Computed values

HISS predicts that Al2In2PAsSb2 (space group Cm) has a volume of 27.5 Å³/atom.
PET-OMat-S+D3(BJ) (machine-learned potential) predicts that ZrSn2S4Se2 (space group Cm) (+0.75% biaxial strain in the (010) plane) has a volume of 23.8 Å³/atom.
MACE-MPA-0 (machine-learned potential) predicts that C5 Hf2 Si3 (space group I-4m2) has a volume of 12.5 Å³/atom.
r²SCAN gives As3 B2 In1 (space group I-4m2) a volume of 17.9 Å³/atom.